With DFT (r2SCAN), we obtain for the (1 0 1) facet of scandium cobalt antimonide (Sc₃CoSb₂) [No. 62] a vacuum work function of 3.25 eV.
Measurements on Cu2HgSnTe4 (stannite, I-42m) find a density of 6.76 g/cm³ (300 K, X-ray). With r2SCAN+rVV10, we obtain for copper mercury tin telluride (Cu₂HgSnTe₄) [No. 62] (ISPIN = 1) a theoretical density of 6.67 g cm⁻³ and an atomisation energy per atom of 2.94 eV atom⁻¹.
With DFT (r2SCAN), we obtain for Al₄MgB₂O₁₀ [No. 14] a formation energy of -3.09 eV atom⁻¹.
With hybrid DFT (HSE06), we obtain for Sb₂SiO₅ [No. 36] a computed minimum direct band gap of 4.43 eV and a theoretical density of 5.25 g cm⁻³.